DFT results

## Ag3BiSb2S6 [P-1]
r2SCAN shifted to the HSE06 gap with spin–orbit coupling results
refractive index n (λ → ∞): 3.18
electronic part of the relative permittivity (εel): 10.1
index of refraction n for 589 nm light: 4.00
zero-frequency electronic birefringence Δn(0): 0.149
birefringence Δn at 589 nm: 0.397
direct absorption onset at α = 1 μm⁻¹: 1.71 eV